At the r²SCAN level, the Al_Hf–Y_Hf center in HfO₂ (Pca2₁, no. 29) (remark: the host may rearrange around Al_Hf–Y_Hf(+2); the host may rearrange around Al_Hf(+1); the host may rearrange around Y_Hf(+1)) shows a binding energy (positive = bound) for Al_Hf⁺¹ + Y_Hf⁺¹ -> (Al_Hf-Y_Hf)⁺² of 0.87 eV.